| formula | space group | theory | G [GPa] | modulus of elasticity [GPa] |
|---|---|---|---|---|
| BaMg₅Ag₂ | No. 71 | r2SCAN | 16 | 42 |
| InGaSeS | P-3m1 | r²SCAN+rVV10 | 18 | 46 |
| Ag3AuCd | Cm | r2SCAN | 28 | 77 |
| ZrMoN | No. 129 | r2SCAN | 145 | 366 |
| rock-salt ScS | Fm-3m | PBEsol | 59 | 151 |
| W₂NiB₂ | No. 71 | r2SCAN | 210 | 524 |
| Sc₁₇Ir₆WO₃₆ | No. 1 | r2SCAN | 62 | 168 |
| Rb₂InGe₄As₇ | No. 8 | r²SCAN+rVV10 | 20 | 47 |
| BaLaAlO₄ | No. 19 | r²SCAN+rVV10 | 58 | 149 |
| Cs₂SnS₃ | No. 12 | r²SCAN+rVV10 | 6 | 15 |
| Li₂CuF₄ | No. 7 | r2SCAN | 28 | 73 |
| Ba₄Nb₂O₉ | No. 150 | r2SCAN | 34 | 90 |